Relaxed structures from a DFT study of In on B's site at the B core of the 30° Shockley partial in BP (F-43m)

They can include metastable forms and reference structures, such as a clean host or a free molecule. Learned potentials proposed many of the starting structures, and made any amorphous part.

The defect in the dipole's cell (B287InP288, charge -2), relaxed in r2SCAN:
576
Lattice="17.1489 -15.7539 0.7958 16.2748 15.7539 -0.6512 0 0 12.8304" pbc="T T T"
P 10.008 7.525 -0.247
B 22.996 8.205 -0.194
P 13.773 4.899 -0.102
P 19.337 4.912 -0.083
B 15.627 5.557 -0.081
B 21.173 5.578 -0.124
P 15.613 7.522 -0.093
P 21.159 7.533 -0.133
B 11.891 8.15 -0.137
B 17.466 8.178 -0.088
P 11.911 10.109 -0.112
P 17.478 10.142 -0.066
B 13.781 10.797 -0.067
B 19.328 10.799 -0.085
P 17.544 2.288 -0.014
B 13.818 2.936 -0.049
B 19.377 2.951 -0.039
P 13.874 12.772 0.024
P 19.366 12.764 -0.035
B 15.724 13.429 0.038
P 10.289 -0.357 0.137
P 15.796 -0.334 0.085
B 12.105 0.308 0.075
B 17.621 0.324 0.065
B 10.357 -2.327 0.233
B 21.426 -2.282 0.222
P 23.412 -5.554 0.355
B 8.576 -4.987 0.37
B 25.286 -4.871 0.444
P 8.558 -3.052 0.362
P 25.296 -2.868 0.394
P 6.724 -5.609 0.47
B 4.936 -2.336 0.573
P 5.034 -0.348 0.702
B 27.233 -2.253 0.806
B 3.209 0.32 0.768
P 32.964 -0.334 0.942
B 31.156 0.345 0.988
P 3.374 2.297 0.953
B 5.278 2.93 1.028
P 27.382 -0.269 1.111
P 5.309 4.906 1.097
B 27.599 3.055 1.253
P 27.616 4.988 1.273
B 7.191 5.542 1.25
B 9.07 8.203 1.319
P 9.14 2.225 1.427
P 25.771 2.406 1.414
P 10.963 4.888 1.423
B 23.932 5.623 1.379
P 23.922 7.562 1.383
B 10.998 2.919 1.49
B 22.139 2.971 1.506
P 16.563 4.903 1.531
P 22.105 4.932 1.467
B 12.83 5.542 1.488
B 18.407 5.562 1.521
P 12.824 7.505 1.473
P 18.392 7.522 1.511
B 14.684 8.172 1.51
B 20.235 8.18 1.482
P 14.702 10.141 1.535
P 20.241 10.135 1.5
B 20.399 0.335 1.643
P 14.764 2.28 1.579
P 20.314 2.299 1.566
B 16.605 2.941 1.577
B 16.563 10.799 1.551
P 16.623 12.767 1.616
B 18.472 13.427 1.602
P 7.622 -0.523 1.679
P 13.026 -0.34 1.704
P 18.568 -0.329 1.673
P 24.077 -0.274 1.664
B 9.344 0.284 1.715
B 14.855 0.319 1.674
P 14.973 -13.423 1.763
B 16.827 -12.766 1.753
P 16.869 -10.803 1.809
B 18.729 -10.153 1.825
P 18.742 -8.187 1.847
B 15.033 -7.524 1.845
P 15.014 -5.566 1.833
B 16.858 -4.912 1.821
P 11.276 -2.968 1.841
P 16.808 -2.95 1.777
B 13.103 -2.304 1.782
B 18.646 -2.294 1.775
B 13.187 -10.127 1.86
P 13.188 -8.175 1.876
B 20.605 -7.537 1.886
P 20.595 -5.566 1.868
B 11.316 -4.927 1.881
B 22.456 -4.904 1.924
P 22.419 -2.93 1.855
B 24.278 -2.234 1.906
P 24.352 -8.22 2.024
B 9.496 -7.549 1.965
P 9.485 -5.606 1.967
B 7.649 -2.409 1.982
B 25.765 0.541 1.992
P 26.233 -5.559 2.092
B 5.804 -4.967 2.1
P 5.824 -3.021 2.135
B 28.119 -4.933 2.257
B 6.008 0.294 2.338
P 28.157 -2.951 2.366
B 30.069 -2.311 2.409
P 2.286 -0.338 2.368
B 0.462 0.331 2.418
P 30.247 -0.328 2.573
P 6.213 2.25 2.637
B 28.469 0.346 2.657
P 28.515 2.343 2.789
B 8.13 2.863 2.937
P 8.132 4.859 2.9
B 26.694 5.638 2.891
B 24.839 3.122 2.981
P 24.838 5.025 2.976
B 10.005 5.539 2.99
P 10.006 7.527 2.958
B 23.001 8.193 3.015
P 11.962 2.266 3.14
P 23.056 2.337 3.113
P 13.774 4.887 3.105
P 19.34 4.911 3.125
B 15.626 5.553 3.126
B 21.177 5.575 3.083
P 15.616 7.517 3.114
P 21.161 7.531 3.074
B 11.881 8.174 3.053
B 17.468 8.176 3.119
P 17.483 10.14 3.141
P 11.897 10.154 3.074
B 13.772 10.803 3.137
B 19.332 10.799 3.123
B 23.089 0.355 3.214
P 17.546 2.288 3.192
B 13.814 2.928 3.161
B 19.381 2.949 3.167
P 13.825 12.775 3.208
P 19.379 12.764 3.174
B 15.699 13.431 3.229
P 17.734 -13.438 3.34
P 10.249 -0.356 3.344
P 15.796 -0.333 3.289
P 21.301 -0.315 3.277
B 12.079 0.305 3.296
B 17.63 0.325 3.268
B 14.076 -12.754 3.393
B 19.607 -12.782 3.361
P 14.102 -10.794 3.442
P 19.653 -10.816 3.426
B 15.951 -10.144 3.422
P 15.959 -8.182 3.443
B 17.811 -7.531 3.446
P 17.795 -5.568 3.432
B 14.081 -4.913 3.435
P 14.033 -2.953 3.392
P 19.601 -2.95 3.396
B 10.344 -2.321 3.446
B 15.867 -2.296 3.365
B 21.449 -2.281 3.414
B 21.528 -10.175 3.485
P 21.544 -8.198 3.504
B 12.261 -7.524 3.489
P 12.242 -5.57 3.479
B 19.647 -4.915 3.45
P 10.419 -8.179 3.553
B 23.415 -7.545 3.594
P 23.416 -5.555 3.56
B 8.565 -4.962 3.592
B 25.29 -4.876 3.645
P 8.536 -3.016 3.584
P 25.302 -2.878 3.597
P 6.724 -5.613 3.681
B 4.944 -2.333 3.784
B 27.235 -2.268 3.924
P 5.045 -0.352 3.918
B 25.797 0.533 3.878
B 3.226 0.322 3.976
P 27.475 -0.296 4.201
P 32.954 -0.335 4.16
B 31.13 0.337 4.212
P 3.377 2.299 4.158
B 5.273 2.938 4.233
P 5.308 4.909 4.304
B 27.613 3.037 4.413
P 25.791 2.394 4.48
P 27.622 4.976 4.459
B 7.189 5.54 4.458
B 9.067 8.201 4.526
P 9.122 2.221 4.634
P 10.959 4.882 4.629
B 23.932 5.619 4.61
P 23.922 7.561 4.609
B 10.987 2.912 4.697
B 22.135 2.973 4.721
P 16.562 4.902 4.739
P 22.103 4.932 4.682
B 12.827 5.538 4.683
B 18.406 5.561 4.728
P 12.823 7.5 4.662
P 18.391 7.521 4.718
B 14.683 8.17 4.711
B 20.233 8.178 4.69
P 14.702 10.139 4.733
P 20.239 10.134 4.71
P 24.175 -0.269 4.761
P 14.763 2.279 4.787
P 20.311 2.299 4.779
B 16.604 2.94 4.784
B 16.564 10.797 4.752
P 16.623 12.764 4.804
B 18.472 13.426 4.797
P 13.024 -0.341 4.91
P 18.56 -0.33 4.891
B 9.286 0.283 4.926
B 14.855 0.318 4.881
B 20.384 0.334 4.867
P 14.966 -13.431 4.973
B 16.824 -12.771 4.961
P 16.866 -10.807 5.015
B 18.728 -10.156 5.031
B 15.032 -7.526 5.049
P 15.013 -5.568 5.037
B 16.856 -4.914 5.025
P 11.272 -2.964 5.048
P 16.806 -2.952 4.976
B 13.101 -2.303 4.991
B 18.642 -2.295 4.971
B 13.187 -10.131 5.06
P 13.188 -8.178 5.078
P 18.742 -8.189 5.053
B 20.605 -7.538 5.091
P 20.595 -5.566 5.072
B 11.314 -4.925 5.09
B 22.459 -4.902 5.126
P 22.425 -2.924 5.055
B 24.295 -2.229 5.097
P 24.35 -8.222 5.232
B 9.494 -7.545 5.175
P 9.483 -5.602 5.176
B 7.634 -2.408 5.233
P 26.227 -5.559 5.296
B 5.801 -4.968 5.31
P 5.816 -3.023 5.351
B 28.111 -4.93 5.458
P 28.141 -2.941 5.506
B 5.944 0.303 5.55
B 30.049 -2.308 5.611
P 7.659 -0.521 5.568
P 2.291 -0.34 5.569
B 0.476 0.331 5.618
P 30.158 -0.321 5.801
P 6.194 2.254 5.846
B 28.311 0.365 5.887
P 28.467 2.345 5.994
B 8.12 2.856 6.147
P 8.126 4.854 6.109
B 26.703 5.615 6.086
B 24.899 2.965 6.18
P 24.871 4.941 6.176
B 10.001 5.533 6.197
P 10.005 7.518 6.161
B 11.888 8.146 6.239
B 22.994 8.206 6.221
P 11.91 10.102 6.25
P 11.961 2.264 6.346
P 23.078 2.317 6.313
P 13.77 4.896 6.312
P 19.336 4.912 6.332
B 15.624 5.555 6.334
B 21.172 5.578 6.29
P 15.611 7.52 6.322
P 21.158 7.533 6.282
B 17.464 8.176 6.327
P 17.476 10.141 6.349
B 13.778 10.794 6.334
B 19.325 10.796 6.332
B 23.217 0.361 6.396
P 17.544 2.288 6.399
B 13.812 2.933 6.368
B 19.376 2.951 6.374
P 13.865 12.771 6.385
P 19.36 12.762 6.384
B 15.719 13.427 6.413
P 17.738 -13.438 6.544
P 15.796 -0.334 6.495
P 21.364 -0.319 6.462
B 12.092 0.302 6.508
B 17.622 0.324 6.476
B 14.052 -12.763 6.598
B 19.608 -12.781 6.567
P 14.092 -10.799 6.647
P 19.652 -10.816 6.633
B 15.945 -10.149 6.628
P 15.955 -8.186 6.648
P 17.792 -5.57 6.636
B 14.083 -4.917 6.641
P 14.039 -2.956 6.596
P 19.584 -2.949 6.588
B 15.873 -2.298 6.571
B 21.419 -2.286 6.597
P 10.254 -0.354 6.563
B 21.525 -10.173 6.692
P 21.54 -8.199 6.711
B 12.262 -7.532 6.693
B 17.808 -7.535 6.651
P 12.245 -5.577 6.682
B 19.642 -4.917 6.653
B 10.343 -2.324 6.658
P 10.421 -8.197 6.751
B 23.41 -7.548 6.8
P 23.406 -5.559 6.765
B 8.571 -4.982 6.812
B 25.278 -4.877 6.849
P 8.543 -3.045 6.805
P 25.274 -2.871 6.801
P 6.721 -5.609 6.889
B 4.928 -2.338 6.995
B 27.217 -2.261 7.083
P 5.003 -0.349 7.127
B 3.196 0.322 7.201
P 32.959 -0.337 7.341
B 31.147 0.339 7.39
P 3.365 2.301 7.371
B 5.263 2.944 7.442
P 27.374 -0.282 7.528
P 5.301 4.911 7.514
B 27.594 3.045 7.64
P 27.615 4.981 7.67
B 7.185 5.539 7.665
B 9.064 8.196 7.73
P 9.121 2.217 7.847
P 25.765 2.4 7.832
P 10.957 4.884 7.838
B 23.93 5.623 7.784
P 23.923 7.558 7.792
B 10.99 2.909 7.906
B 22.137 2.972 7.918
P 16.562 4.903 7.946
P 22.104 4.932 7.88
B 12.823 5.547 7.897
B 18.405 5.561 7.936
P 12.816 7.516 7.877
P 18.388 7.52 7.926
B 14.679 8.175 7.921
B 20.231 8.176 7.899
P 14.695 10.143 7.944
P 20.233 10.13 7.918
P 14.766 2.281 7.993
P 20.314 2.299 7.978
B 16.607 2.941 7.991
B 16.555 10.799 7.962
P 16.599 12.766 8.018
B 18.45 13.426 8.013
P 13.046 -0.342 8.111
P 18.57 -0.33 8.084
P 24.059 -0.275 8.079
B 14.868 0.319 8.086
B 20.4 0.334 8.054
P 14.97 -13.428 8.17
B 16.824 -12.77 8.162
P 16.865 -10.806 8.221
B 18.725 -10.158 8.237
P 15.015 -5.568 8.244
B 16.859 -4.914 8.233
P 11.286 -2.974 8.25
P 16.812 -2.951 8.186
P 22.345 -2.94 8.228
B 13.112 -2.306 8.196
B 18.652 -2.294 8.18
B 9.3 0.274 8.179
B 13.185 -10.132 8.269
P 13.188 -8.179 8.285
P 18.737 -8.192 8.259
B 15.033 -7.527 8.257
B 20.597 -7.546 8.299
P 20.581 -5.577 8.278
B 11.321 -4.935 8.295
B 22.434 -4.918 8.328
B 24.159 -2.251 8.254
P 24.344 -8.227 8.439
B 9.503 -7.567 8.375
P 9.497 -5.633 8.377
B 25.757 0.535 8.424
P 26.221 -5.569 8.493
B 5.797 -4.978 8.519
P 28.299 -3.079 8.483
B 7.634 -2.442 8.457
B 28.14 -5.002 8.618
P 5.803 -3.034 8.563
B 30.113 -2.321 8.777
P 7.63 -0.544 8.802
P 2.255 -0.339 8.784
B 0.44 0.329 8.83
B 5.916 0.306 8.752
P 30.243 -0.327 8.98
B 28.489 0.406 9.055
P 6.19 2.262 9.055
P 28.53 2.385 9.179
P 8.127 4.862 9.318
B 26.698 5.629 9.299
B 8.124 2.867 9.355
B 24.828 3.145 9.385
P 24.834 5.038 9.382
B 10.003 5.541 9.405
P 10.004 7.531 9.372
B 23.001 8.182 9.428
P 23.052 2.344 9.526
P 13.773 4.899 9.52
P 19.34 4.909 9.539
B 15.625 5.557 9.541
B 21.177 5.572 9.497
P 15.611 7.521 9.529
P 21.159 7.526 9.489
B 11.879 8.179 9.469
B 17.463 8.177 9.534
P 11.9 10.156 9.489
B 19.322 10.795 9.538
B 23.084 0.362 9.632
P 11.972 2.269 9.55
P 17.549 2.287 9.607
B 13.819 2.936 9.574
B 19.383 2.948 9.582
P 17.473 10.141 9.556
B 13.773 10.803 9.553
P 13.818 12.773 9.622
P 19.351 12.759 9.59
B 15.688 13.43 9.644
P 15.807 -0.334 9.703
P 21.296 -0.313 9.693
B 12.13 0.308 9.702
B 17.637 0.324 9.683
P 17.723 -13.44 9.754
B 19.595 -12.782 9.778
B 14.087 -12.736 9.8
P 19.643 -10.82 9.842
B 15.954 -10.138 9.836
P 17.794 -5.568 9.847
B 14.088 -4.916 9.849
P 14.045 -2.956 9.804
P 19.592 -2.95 9.811
B 15.878 -2.297 9.779
B 21.431 -2.279 9.826
P 10.328 -0.361 9.765
P 14.108 -10.783 9.854
B 21.514 -10.183 9.903
P 15.96 -8.179 9.857
P 21.525 -8.216 9.92
B 12.266 -7.528 9.902
B 17.811 -7.531 9.86
P 12.25 -5.576 9.891
B 19.645 -4.916 9.866
P 24.928 -2.997 9.916
B 10.364 -2.34 9.861
P 10.426 -8.191 9.963
B 23.386 -7.579 10.01
P 23.372 -5.611 9.973
B 8.584 -5.026 10.002
B 25.218 -4.942 10.04
P 8.573 -3.108 9.995
P 6.725 -5.628 10.093
B 4.913 -2.339 10.198
In 27.125 -2.263 10.346
P 4.961 -0.343 10.326
B 25.784 0.602 10.31
B 3.169 0.33 10.404
P 32.943 -0.335 10.577
B 31.126 0.338 10.627
P 3.361 2.305 10.579
P 27.535 0.016 10.692
B 5.266 2.94 10.656
P 5.302 4.91 10.723
B 27.616 3.054 10.834
P 25.767 2.451 10.896
P 27.625 4.987 10.876
B 7.187 5.541 10.877
B 9.066 8.206 10.942
P 9.142 2.231 11.049
P 10.963 4.892 11.044
B 23.931 5.619 11.025
P 23.924 7.558 11.024
B 11.003 2.922 11.109
B 22.134 2.973 11.138
P 22.103 4.932 11.099
B 12.828 5.55 11.103
B 18.407 5.561 11.143
P 12.819 7.517 11.09
P 18.39 7.522 11.133
B 14.681 8.175 11.13
B 20.233 8.177 11.104
P 20.237 10.133 11.123
P 24.171 -0.263 11.178
P 14.768 2.283 11.201
P 20.311 2.298 11.196
B 16.608 2.942 11.199
P 16.563 4.904 11.153
P 14.698 10.142 11.155
B 16.558 10.799 11.171
P 16.603 12.765 11.231
B 18.454 13.426 11.22
P 7.657 -0.549 11.29
P 13.049 -0.342 11.323
P 18.562 -0.329 11.31
B 9.378 0.287 11.34
B 14.871 0.32 11.295
B 20.384 0.333 11.286
P 14.96 -13.424 11.389
B 16.819 -12.769 11.378
P 16.864 -10.804 11.432
B 18.725 -10.155 11.448
B 16.86 -4.913 11.443
P 16.811 -2.951 11.398
B 13.116 -2.306 11.404
B 18.65 -2.294 11.396
B 13.192 -10.124 11.476
P 13.191 -8.174 11.495
P 18.738 -8.188 11.47
B 15.035 -7.523 11.466
B 20.6 -7.541 11.51
P 15.016 -5.566 11.455
P 20.589 -5.568 11.492
B 11.323 -4.937 11.504
B 22.449 -4.906 11.547
P 11.291 -2.977 11.463
P 22.377 -2.921 11.5
B 24.214 -2.232 11.518
P 24.346 -8.224 11.649
B 9.503 -7.567 11.59
P 9.498 -5.633 11.591
B 7.655 -2.449 11.597
P 26.223 -5.552 11.716
B 5.801 -4.973 11.72
P 5.813 -3.026 11.756
B 28.141 -4.974 11.921
B 5.993 0.287 11.915
P 2.268 -0.34 11.994
B 0.461 0.331 12.04
B 30.119 -2.305 12.083
P 28.319 -3.039 12.22
P 30.172 -0.307 12.233
P 6.215 2.246 12.254
B 28.36 0.46 12.363
P 28.488 2.408 12.443
P 8.132 4.857 12.524
B 26.705 5.615 12.512
B 8.135 2.859 12.562
B 24.892 2.985 12.602
P 24.868 4.952 12.599
B 10.005 5.538 12.613
P 23.078 2.318 12.731
B 23.218 0.358 12.815
P 11.969 2.271 12.759
P 21.365 -0.318 12.886
P 17.732 -13.437 12.964
B 19.603 -12.778 12.988
B 14.067 -12.736 13.023
B 15.951 -10.139 13.047
P 14.04 -2.956 13.016
P 19.589 -2.946 13.028
B 15.874 -2.297 12.99
P 14.102 -10.782 13.067
P 19.651 -10.814 13.051
B 21.525 -10.172 13.111
P 15.959 -8.179 13.067
P 21.541 -8.197 13.129
B 12.264 -7.531 13.112
B 17.811 -7.53 13.07
P 12.246 -5.577 13.103
P 17.795 -5.566 13.057
B 14.084 -4.916 13.059
B 19.646 -4.913 13.077
P 10.423 -8.196 13.177
B 23.413 -7.544 13.219
